We ran r2SCAN on CuGePSe (R3m) and found that its volume per atom is 20.3 A^3/atom. When Al2 Ga1 N3 (I4/mmm, tetragonal) is calculated with LDA, the volume per atom is 8.5 A^3/atom.